Simulation summary

| formula | system | functional | remark | result |
|---|---|---|---|---|
| O vacancy close to the SiO₂/Al₀.₂₅Ga₀.₇₅N interface for the two polar orientations of Al₀.₂₅Ga₀.₇₅N | 4.7 Å deep in a-SiO₂ on N-face Al₀.₂₅Ga₀.₇₅N (0001̄), interface 2, 2 Si neighbours | TASK | one site in one model; its rebonding leaves an atom further out short of a bond; the same calculation in HSE06 missed its lab check | transition level above valence band of Al0.25Ga0.75N (+2/0) 1.28 eV |
| Al vacancy close to the Al₀.₂₅Ga₀.₇₅N(0001)/Al₂O₃ interface | 6.0 Å into the Al₀.₂₅Ga₀.₇₅N from interface 1 (Ga-face (0001) Al₀.₂₅Ga₀.₇₅N against Al₂O₃), site bonded to 4 N | TASK | one site in one model; a metastable level in HSE06; a broken-symmetry spin state; the same calculation in HSE06 missed its lab check | transition level above valence band of Al0.25Ga0.75N (+1/0) 0.21 eV |
| V_N carrying 2 extra F atoms near the Si₃N₄ interface with the polar faces of Al₀.₂₅Ga₀.₇₅N | within Al₀.₂₅Ga₀.₇₅N at 1.4 Å from interface 1, formed by Si₃N₄ and the metal-polar (0001) surface of Al₀.₂₅Ga₀.₇₅N | TASK | one site in one model; the same calculation in HSE06 missed its lab check | transition level above valence band of Al0.25Ga0.75N (+1/-1) 2.91 eV |